DFT results

Crystal	Case	Method	Remark	Quadrupole coupling C_Q of ²H [MHz]	Field-gradient asymmetry η
a-InGaZnO4 (cooling rate 270 K/ps)	H atom (of a hydroxyl; nearest O at 0.979 and 1.95 Å; its O has Zn at 2.01 Å (which has 5 O), In at 2.14 Å (5 O)) at an O vacancy holding two H (charge +2; as one H on metal and a hydroxyl; the missing O was bonded to 2 In and 1 Ga; nearest metals Ga at 1.8 Å, In at 2.4 Å, Zn at 2.9 Å, In at 3.0 Å and In at 3.7 Å)	r2SCAN	such values missed their lab check, which had only other elements; a learned potential made the glass	0.252	0.05